First-principles data

According to r²SCAN ΔSCF, the nearest metal to an H on metal at interstitial H (charge -1) in non-crystalline In–Ga–Zn oxide with [In]:[Ga]:[Zn] = 1:3:2 (remark: not checked against measurements; a learned potential made the glass; without the cell's charged background, about 0.2 eV higher per unit of positive charge; some sites include a lasting rearrangement of the glass; most sites probably have a lower form) has a mean Ga 2p core-level binding-energy shift over 6 Ga sites (relative to the Ga mean in the defect-free film) of -0.31 eV, a ΔE_B(Ga 2p) relative to the Ga average in the defect-free film (minimum of 6 Ga sites) of -0.72 eV, a Ga 2p chemical shift with respect to the average Ga 2p binding energy in the defect-free film, highest of 6 sites where that atom is gallium of 0.09 eV, an average Ga 2p BE shift for the 3 sites with 3 O and 1 H nearest neighbors (vs. the Ga mean in the defect-free film) of -0.38 eV, an average Ga 2p BE shift for the 3 sites with 4 O and 1 H nearest neighbors (vs. the Ga mean in the defect-free film) of -0.23 eV and a mean In 3d core-level binding-energy shift over 4 In sites (relative to the In mean in the defect-free film) of -0.11 eV.

At the harmonic transition-state theory on rev-vdW-DF2 level, the reaction Ru(cyclo[C(C(CH3)2)CHCHC(CH3)CHCH])(chd)* → Ru(chd)* + cyclo[C(C(CH3)2)CHCHC(CH3)CHCH]* on Ru(10-11) (chd: 1,3-cyclohexadiene) (remark: this method missed its lab check on barriers; close to its periodic image, so may depend on the cell's size) shows a log10(k_1/s⁻¹), forward step, T = 200 °C of 5.3, a log10(k_1/s⁻¹), forward step, T = 300 °C of 6.8, a log10(k_1/s⁻¹), forward step, T = 400 °C of 7.8 and a log10(k_rev/s⁻¹) at 300 °C, per site at unit coverages of -1.2.